DFT results

Calculations on the (100) surface of KH2N [P42/ncm] (7.4 Å film) with r²SCAN yield a VBM depth below vacuum of 3.42 eV.